Computed values

With r²SCAN, we obtain for HfTi2W3N6 [P3m1] (-2% biaxial strain in the (0001) plane) an electronic density of states near the Fermi level (within about 0.4 eV) of 0.338 states/eV per atom, a strain energy of 17.50 meV atom⁻¹ and an average in-plane normal stress (+ tensile, − compressive) of -14.00 GPa.

Calculations on CaSc2Sn2 [P4mm] (at 2 GPa) with PET-MAD-S 1.6 (machine-learned potential) yield a cell volume per atom of 33.6 Å³/atom.

Calculations on LaF3 [P-3m1] (at 12 GPa) with DFT-LDA (remark: doubtful; without LO-TO splitting) yield a top zone-centre optical mode of 481 cm^-1.

With GGA-PBE, we obtain for GaAgSi [No. 216] a B_0 of 69 GPa.